Computed values

NaLaTi₂Se₆ (P4/mmm, no. 123)
functional: DFT (PBEsol)
theoretical density: 5.067 g/cm³
average nearest-neighbor distance ⟨dNN⟩: 2.652 angstrom
length of lattice vector a: 4.941 angstrom
cell length c: 9.818 angstrom
average Se-site bond length (2 nearest neighbors): 2.475 angstrom